{"compound": "Hf in place of Zn at the 180° domain wall on (21-30) in wurtzite ZnO", "system": "an IDB* with a kink every 2½ cells, whose step moves those kinks, charge +2, one defect per 89 Å² of wall", "method": "HSE06 on r2SCAN+rVV10 geometries", "remark": "not checked against measurements", "clean-wall barrier for an equal wall area [eV]": 0.486}
{"compound": "antipolar Pbca phase of HfO2 with La substituted on 12.5% of the cation sites and 3.12% of the O sites vacant for charge compensation", "system": "clamped to the polar phase's (001) plane at -2% biaxial strain, in its own lowest orientation, one quasi-random Hf28La4O62 cell", "method": "LDA", "remark": "not checked against measurements", "calculated band-gap energy (counting any defect levels) [eV]": 3.85}
{"compound": "alpha-AlF3", "system": "interstitial gold", "method": "HSE06", "Au–F nearest-neighbour bond length for charge +2 [Å]": 2.08, "Au–F nearest-neighbour bond length for charge +1 [Å]": 2.26, "Au–F nearest-neighbour bond length for charge -1 [Å]": 2.30}
{"compound": "Zr diffusion along the coincidence-site-lattice interface between Ir(111) and O-terminated α-quartz SiO2(0001)", "system": "matched at 13:4 surface cells, rotated by 13.9°, SiO2 strained by -0.4% and -0.4%", "method": "r2SCAN", "remark": "this method missed its lab check; an idealized interface; metastable, as the host can rebuild around the defect; the defect probably lies lower away from the interface", "segregation energy referenced to the solute's lowest-energy site in bulk Ir (negative values favor segregation) [eV]": -3.80}
{"compound": "a free-standing (111) film of 6 cation layers cut from cubic (fluorite, Fm-3m) CeO2", "system": "1×2 cell, bare, doped with 2 Y for Ce and 1 O vacancy per 102 Å² cell, dopants in the middle layers", "method": "one-shot HSE06 on r2SCAN+rVV10 orbitals and geometries", "remark": "not checked against measurements; one-shot gaps come out too wide in this compound; the k-mesh can miss a band edge", "electron affinity (EA) at the higher-vacuum-level face [eV]": 2.81, "electron affinity (EA) on the lower-vacuum-level side [eV]": 2.69, "calculated band-gap energy (counting any surface states) [eV]": 4.36}
{"compound": "hydroxylated monoclinic HfO2(-111), with 2.3 terminal OH and 2.3 bridging OH per nm²", "system": "band of the symmetric Mo-O stretch of O bonded to Hf and Mo (one mode per cell) at the reacting site after the step O-MoO2Cl* + H2O → O-MoO2(OH)* + HCl (earlier: MoO2Cl2 binds at O-H and loses Cl as HCl), 1.3 nm² cell", "method": "r2SCAN+rVV10", "remark": "the product may have lower forms", "⟨d⟩ of the stretching bonds [Å]": 1.763, "k∥ (Cartesian, interatomic, along the bond) [eV/Å²]": 33.6}
{"compound": "the gas-phase dissociative electron attachment e⁻ + W(CO)4(NCMe) → W(CO)3(NCMe)⁻ (rearranged) + CO", "system": "NCMe: acetonitrile", "method": "r2SCAN-D4//ωB97X-D3(BJ)", "remark": "not checked against measurements", "thermochemical threshold at 0 K [eV]": -0.17}
{"compound": "N2O on a chlorinated rutile TiO2(110) slab with 2.6 terminal and 2.6 bridging Cl per square nanometre", "system": "coverage 0.87 per nm², intact", "method": "r2SCAN+rVV10", "surface preparation energy (distortion to the adsorption geometry) [eV]": 0.09, "adsorbate strain energy (distortion/interaction analysis) [eV]": 0.01, "interaction energy of the deformed adsorbate and surface [eV]": -0.71, "non-local van der Waals contribution to the adsorption energy [eV]": -0.22, "ΔZPE_ads [eV]": 0.04, "highest adsorbate harmonic frequency [cm^-1]": 2391}
{"compound": "H3PO4-mediated Zr–O bond scission in the ZrO2 model cluster Zr(OH)3-OZr(OH)3 in water", "system": "4 further explicit waters, etchant at 1 mol/L, a path on which the metal first binds the new group", "method": "LC-ωPBE-D3(BJ)/SMD//B3LYP-D4", "remark": "this method missed its lab check; includes the metal's uptake of water; the metal may hold too few waters; forms with a further bridge, which can be much lower, were left out", "Gibbs energy change ΔG for forming the prereaction complex from the separated reactants at 25 °C [kJ/mol]": -123.5, "ΔG‡(TS1) vs. separated reactants (Zr–O formation, 25 °C) [kJ/mol]": -91.6, "Gibbs energy change at 25 °C from the separated reactants to the first intermediate (bond uncleaved, metal bearing a new group other than water) [kJ/mol]": -132.0, "ΔG(separated reactants → Int2) at 25 °C, with the bond still intact and a new ligand other than water on the metal [kJ/mol]": -106.2, "Gibbs free energy of TS3 (Zr-O bond cleavage) relative to the separated reactants at 25 °C [kJ/mol]": -81.3, "product-complex free energy at 25 °C, referenced to the free reactants [kJ/mol]": -113.1}
{"compound": "the reaction Al(C2H5)2(acac)* → Al(C2H5)2* + acac* on Al/Ru-terminated RuAl(110)", "system": "acac: acetylacetonate", "method": "optB88-vdW//rev-vdW-DF2", "remark": "this method puts whole depositions too far uphill", "ΔE of reaction with adsorbates at infinite separation [eV]": 0.64}
{"compound": "wurtzite GaN", "space_group": "P63mc, No. 186", "system": "platinum replacing gallium, charge +1, spin 1, about Cs symmetry, nucleus: N with 3 Ga at 1.94 to 1.99 Å and 1 Pt at 2.03 Å, 2.03 Å from the atom with the most spin, mean of 2 alike", "method": "r2SCAN on HSE06 geometries", "remark": "the ground state is unsure", "CQ(¹⁴N) [MHz]": 1.97, "spin-up minus spin-down electron count in the atom's Voronoi cell [electrons]": 0.240}
{"compound": "single Cu adatom at an A step (with a square microfacet) of Pd(111)", "method": "transition-state theory on PBEsol", "remark": "the same calculation in r2SCAN+rVV10 missed its lab check on barriers; the prefactor is assumed, and may be tenfold off", "interlayer mass-transport rate per path, exchange mechanism, downward, at 25 °C [s⁻¹]": 11000, "interlayer mass-transport rate per path, exchange mechanism, downward, at 100 °C [s⁻¹]": 530000, "interlayer mass-transport rate per path, exchange mechanism, downward, at 250 °C [s⁻¹]": 4.2e+07, "interlayer mass-transport rate per path, exchange mechanism, downward, at 400 °C [s⁻¹]": 4.8e+08}